Calculated properties

With DFT-r2SCAN, we obtain for Hf at the bcc Mo Σ13 (431)[-111] symmetric tilt boundary (solute on the Mo site 2.3 Å away from the interface plane, boundary area of 1.01 nm² per solute atom) (remark: this method missed its lab check) a segregation energy relative to a substitutional site in bulk Mo (negative = favorable segregation) of 0.17 eV.
Calculations on V at the coincidence interface of Mo(110) with β-Si3N4(0001) (one solute atom per 1.05 nm², matched at 15:2 surface cells, rotated by 19.5°, Si3N4 strained by 3.6% and 1.5%) with RPBE (remark: not checked against measurements; an idealized interface, with no sites tried inside the Si3N4) yield a minimum segregation energy over all sites, relative to a substitutional site in bulk Mo (negative if bound) of -0.25 eV.